First-principles data

* TiCo6Pb3Si3 in P3m1: RPBE electronic density of states near the Fermi level (within about 0.4 eV) 1.017 states/eV per atom
* NbTi$_{2}$W$_{3}$N$_{6}$ in P3m1, #156, at a pressure of 10 GPa: PBE electronic density of states near the Fermi level (within about 0.4 eV) 0.395 states/eV per atom
* ThCr2Si2-type BaCo$_{2}$As$_{2}$, ISPIN = 1: PBE (remark: doubtful) electronic density of states near the Fermi level (within about 0.4 eV) 0.861 states/eV per atom
* Ge2SbGaTe5 in P3m1, P3m1 order with 20% unlike pairs: PBE electronic density of states near the Fermi level (within about 0.4 eV) 0.335 states/eV per atom
* Cd3S2Te in C2/m, +1.5% shear strain between [010] and [100]: PBEsol electronic density of states near the Fermi level (within about 0.4 eV) 0.151 states/eV per atom, ΔE vs. the undeformed cell 0.429 meV atom⁻¹, σ$_{shear}$ 0.412 GPa
* TiTaWN$_{3}$ in Pm, #6, at a pressure of 3 GPa: r2SCAN+rVV10 electronic density of states near the Fermi level (within about 0.4 eV) 0.181 states/eV per atom
* MoIrSiGe in Pmm2, #25, at a pressure of 6 GPa: r2SCAN electronic density of states near the Fermi level (within about 0.4 eV) 0.490 states/eV per atom
* GeSi2S in Cm, at 1.5 GPa: rSCAN electronic density of states near the Fermi level (within about 0.4 eV) 0.167 states/eV per atom
* Hf$_{3}$ZrNb$_{2}$N$_{6}$ in P3m1, #156: r2SCAN electronic density of states near the Fermi level (within about 0.4 eV) 0.365 states/eV per atom
* Cu6STe5 in Pmm2, +1.5% biaxial strain in the (001) plane, other dimensions held: PBE+D3(BJ) electronic density of states near the Fermi level (within about 0.4 eV) 0.511 states/eV per atom, ΔE vs. the undeformed cell 3.186 meV atom⁻¹, average of the two in-plane principal stresses (tension taken as positive) 1.585 GPa
* MoHf$_{2}$C$_{3}$ in P6$_{3}$mc, #186: PBEsol electronic density of states near the Fermi level (within about 0.4 eV) 0.656 states/eV per atom, spin polarization near E$_{F}$ 2.83 %, maximum local spin moment 0.150 μ_B
* SnGeSi in Cm, #8, biaxially strained by +2.4% in the (100) plane: PBE electronic density of states near the Fermi level (within about 0.4 eV) 0.141 states/eV per atom, ΔE vs. the undeformed cell 9.494 meV atom⁻¹, average of the two in-plane principal stresses (tension taken as positive) 2.408 GPa
* Ta$_{5}$MoN$_{6}$ in P$\bar{6}$m2, #187, biaxially strained by -1.2% in the (0001) plane: WC electronic density of states near the Fermi level (within about 0.4 eV) 0.184 states/eV per atom
* WTiO$_{4}$ in Pmn2$_{1}$, #31, biaxially strained by -1% in the (001) plane: MS2 electronic density of states near the Fermi level (within about 0.4 eV) 0.372 states/eV per atom
* Ta$_{3}$NbTi$_{2}$C$_{6}$ in Pm, #6, biaxially strained by +2.25% in the (001) plane: PBE electronic density of states near the Fermi level (within about 0.4 eV) 0.333 states/eV per atom, ΔE vs. the undeformed cell 19.89 meV atom⁻¹, average of the two in-plane principal stresses (tension taken as positive) 12.58 GPa
* Ta$_{8}$Nb$_{2}$C$_{5}$ in C2/m, #12, +3% [100] uniaxial strain: revPBE electronic density of states near the Fermi level (within about 0.4 eV) 0.331 states/eV per atom
* CrTi4NbN6 in P-3m1, +1% uniaxial strain along [0001]: PBEsol (remark: doubtful) electronic density of states near the Fermi level (within about 0.4 eV) 0.441 states/eV per atom, maximum local spin moment 2.144 μ_B, ΔE vs. the undeformed cell 1.053 meV atom⁻¹
* W$_{2}$MoN$_{3}$ in P3m1, #156, biaxially strained by +2% in the (0001) plane: PBE electronic density of states near the Fermi level (within about 0.4 eV) 0.729 states/eV per atom, average of the two in-plane principal stresses (tension taken as positive) 6.965 GPa
* NiNb$_{2}$S$_{5}$ in Cmcm, #63, biaxially strained by -2.25% in the (010) plane: LDA electronic density of states near the Fermi level (within about 0.4 eV) 0.300 states/eV per atom
* WRu in Fd$\bar{3}$m, #227: PBE electronic density of states near the Fermi level (within about 0.4 eV) 0.820 states/eV per atom, relative energy vs. R$\bar{3}$m ordering -11.30 meV atom⁻¹
* Mn$_{3}$Co$_{2}$Ni$_{7}$ in P2/m, #10, biaxially strained by +1.6% in the (001) plane: WC electronic density of states near the Fermi level (within about 0.4 eV) 1.312 states/eV per atom, spin polarization near E$_{F}$ 17.74 %, maximum local spin moment 2.828 μ_B
* Nb$_{3}$Ni$_{2}$Al$_{7}$ in Fmmm, #69: LDA (VWN) electronic density of states near the Fermi level (within about 0.4 eV) 0.911 states/eV per atom
* MoCrO$_{4}$ in Cmmm, #65: PBE (remark: doubtful: the cell's symmetry or starting geometry may have kept it from a lower structure) electronic density of states near the Fermi level (within about 0.4 eV) 0.290 states/eV per atom, maximum local spin moment 2.155 μ_B
* TaNbO4 in P-3m1: PBE+D3(BJ) electronic density of states near the Fermi level (within about 0.4 eV) 0.660 states/eV per atom
* TiZn2 in P63/mmc, on the lattice of MgZn2: TPSS (remark: doubtful) electronic density of states near the Fermi level (within about 0.4 eV) 1.159 states/eV per atom
* NbWMo$_{2}$S$_{8}$ in Pmm2, #25, -3% strain along [010], no Poisson relaxation: rev-vdW-DF2 electronic density of states near the Fermi level (within about 0.4 eV) 0.239 states/eV per atom, ΔE vs. the undeformed cell 4.180 meV atom⁻¹, uniaxial tensile stress (negative in compression) -2.385 GPa
* Nb$_{3}$AlC$_{2}$ in P6$_{3}$/mmc, #194, -0.5% [0001] uniaxial strain: PBEsol electronic density of states near the Fermi level (within about 0.4 eV) 0.294 states/eV per atom, ΔE vs. the undeformed cell 0.252 meV atom⁻¹, uniaxial tensile stress (negative in compression) -1.420 GPa
* MoSi2C3 in P3m1: r2SCAN (remark: doubtful: the average over energy may be far from the value at the Fermi level itself, and can even change the other way) electronic density of states near the Fermi level (within about 0.4 eV) 0.341 states/eV per atom
* In$_{10}$GaGe in C2, #5: r2SCAN electronic density of states near the Fermi level (within about 0.4 eV) 0.441 states/eV per atom
* Ag5Au3Sb4 in Pmm2, on the lattice of Ag5In3Sb4: LDA electronic density of states near the Fermi level (within about 0.4 eV) 0.395 states/eV per atom
* Co$_{2}$Pd$_{3}$Si$_{10}$ in I4/mmm, #139, (001) plane strained biaxially by +1.6%, remaining dimensions unchanged: vdW-DF electronic density of states near the Fermi level (within about 0.4 eV) 0.357 states/eV per atom, ΔE vs. the undeformed cell 5.487 meV atom⁻¹, average of the two in-plane principal stresses (tension taken as positive) 3.302 GPa
* HfZrTa$_{2}$S$_{8}$ in P2/m, #10, -3% [010] uniaxial strain: PBE electronic density of states near the Fermi level (within about 0.4 eV) 0.325 states/eV per atom